Calculated properties

PBE+D3(BJ) predicts that the Vac_{S}[0] defect (next to 2 Cd and 2 Zn) in Cd2Zn2S3Se [Pmm2, #25] (32-atom cell, from the pure elements) (remark: doubtful: it includes the strain energy of another functional's geometry) has a ΔE_f of 2.6 eV. r²SCAN+D4 predicts that the Vac_{O}[0] defect (next to 6 Mg) in Mg3Zn2O5 [R-3m, #166] (40-atom cell, from the pure elements) has a ΔE_f of 7.5 eV. rev-vdW-DF2 predicts that the Mg_{Au}[0] defect in Mg4Ag3Au [Im-3m, #229] (64-atom cell, from the pure elements) (remark: doubtful: it includes the strain energy of another functional's geometry) has a ΔE_f of 1.2 eV. DFT-PBEsol predicts that a neutral Co vacancy in CoNiCu [I4mm] (27-atom cell, from the pure elements) has a ΔE_f of 1.5 eV. PBE+rVV10L predicts that the Vac_{Ba}[0] defect in BaZrO3 [I4/mcm, #140] (30-atom cell, from the pure elements) (remark: doubtful: it includes the strain energy of another functional's geometry) has a ΔE_f of 8.7 eV. DFT (LDA) predicts that the Vac_{S}[0] defect (site 1 of 2) in Pt3S2Se4 [P3m1, #156] (36-atom cell, from the pure elements) (remark: doubtful: it includes the strain energy of another functional's geometry) has a ΔE_f of 2.1 eV. DFT-r2SCAN gives the Vac_{Si}[0] defect in LiRh2Si2 [P4/mbm, #127] (30-atom cell, from the pure elements) a ΔE_f of 1.1 eV. DFT-PBEsol gives the Vac_{Mg}[0] defect in MgMn3Te4 [P-4m2, #115] (32-atom cell, from the pure elements) a ΔE_f of 3.1 eV. DFT-PBEsol gives a neutral B interstitial in alpha-B [R-3m] (48-atom cell, from the pure elements) a ΔE_f of 4.4 eV. DFT-PBE gives the Vac_{S}[0] defect (site 4 of 4) in CsSb2S4 [P-1, #2] (28-atom cell, from the pure elements) a ΔE_f of 1.2 eV. DFT-PBE predicts that a neutral C-on-B antisite in LiB2C4 [Cmmm] (28-atom cell, from the pure elements) has a ΔE_f of -1.4 eV. SevenNet-l3i5 (machine-learned potential) predicts that the C_{Si}[0] defect in ZrSiC2 [R3m, #160] (28-atom cell, from the pure elements) has a ΔE_f of 4.5 eV. DFT (LDA) predicts that the C_{Mo}[0] defect (site 1 of 2) in MoSi2C3 [P3m1, #156] (48-atom cell, from the pure elements) (remark: doubtful: it includes the strain energy of another functional's geometry) has a ΔE_f of 2.7 eV. DFT (LDA) gives the Vac_{In}[0] defect (site 2 of 2) in In2AlN3 [Cmc21, #36] (24-atom cell, from the pure elements) (remark: doubtful: it includes the strain energy of another functional's geometry) a ΔE_f of 6.8 eV. optB86b-vdW gives a neutral Nb interstitial in NbP [I41md] (36-atom cell, P-rich) (remark: doubtful: it includes the strain energy of another functional's geometry) a ΔE_f of 8.3 eV. DFT-PBE gives the Si_{Ge}[0] defect in GeSi2O6 [C2, #5] (36-atom cell, from the pure elements) (remark: doubtful: it includes the strain energy of another functional's geometry) a ΔE_f of -3.9 eV. DFT-PBE predicts that the B_{S}[0] defect (site 1 of 4) in BaB2S4 [Cc, #9] (28-atom cell, from the pure elements) (remark: doubtful: it includes the strain energy of another functional's geometry) has a ΔE_f of 3.5 eV. PET-OMAD-S (machine-learned potential) predicts that the Vac_{Si}[0] defect (site 8 of 9) in Si3C [P3m1, #156] (36-atom cell, C-rich) has a ΔE_f of 0.0 eV. PET-MAD-S 1.6 (machine-learned potential) predicts that the Nb_{Zr}[0] defect in ZrNbO4 [P-4m2, #115] (24-atom cell, from the pure elements) has a ΔE_f of 3.4 eV. SevenNet-l3i5 (machine-learned potential) predicts that a neutral Ti vacancy (site 2 of 2) in TiTaNbC3 [Pm] (24-atom cell, from the pure elements) has a ΔE_f of 6.1 eV. DFT-PBEsol predicts that the Si_{Pt}[0] defect in ThPt2Si2 [Immm, #71] (under -1.2% of biaxial strain in the (100) plane, 25-atom cell, from the pure elements) has a ΔE_f of 1.6 eV. SevenNet-0 (machine-learned potential) gives the S_{Co}[0] defect in costibite CoSbS [Pmn21, #31] (24-atom cell, from the pure elements) a ΔE_f of 1.0 eV. DFT-PBEsol predicts that a neutral Na vacancy in NaAg2 [Fd-3m] (24-atom cell, Ag-rich) (remark: doubtful: it includes the strain energy of another functional's geometry) has a ΔE_f of 1.5 eV. DFT-PBE gives the Vac_{As}[0] defect (site 4 of 4) in Ga5AlAs6 [R3, #146] (48-atom cell, from the pure elements) a ΔE_f of 3.1 eV. PET-OMat-S (machine-learned potential) predicts that the Ta_{Mo}[0] defect in TaWMoP3 [P3m1, #156] (24-atom cell, from the pure elements) has a ΔE_f of -0.4 eV. PET-OMat-S (machine-learned potential) gives the Vac_{N}[0] defect (site 1 of 5) in Al2B3N5 [Cm, #8] (30-atom cell, from the pure elements) a ΔE_f of 4.3 eV. DFT-r2SCAN predicts that the Vac_{Si}[0] defect in willemite-II Si3N4 (28-atom cell, N-rich) has a ΔE_f of 7.7 eV. DFT-PBEsol predicts that a neutral O interstitial in Pb2HfTiO6 [P4mm] (30-atom cell, from the pure elements) (remark: doubtful: it includes the strain energy of another functional's geometry) has a ΔE_f of 0.9 eV. DFT-r2SCAN gives a neutral Si vacancy in Cr3Si [Pm-3n] (32-atom cell, Si-rich) a ΔE_f of 4.1 eV. MACE-MPA-0+D3(BJ) (machine-learned potential) predicts that the Cd_{Zn}[0] defect (site 1 of 4) in CdZn4S5 [Cm, #8] (30-atom cell, from the pure elements) has a ΔE_f of 0.4 eV. DFT-PBE gives the Vac_{Hg}[0] defect in MgHgSe2 [Cm, #8] (under +2% of biaxial strain in the (10-10) plane ({211} on the underlying cubic axes), 36-atom cell, from the pure elements) (remark: doubtful: it includes the strain energy of another functional's geometry) a ΔE_f of 1.9 eV. rSCAN predicts that the Vac_{N}[0] defect in TaWCN [Pmm2, #25] (32-atom cell, from the pure elements) (remark: doubtful: it includes the strain energy of another functional's geometry) has a ΔE_f of 4.4 eV.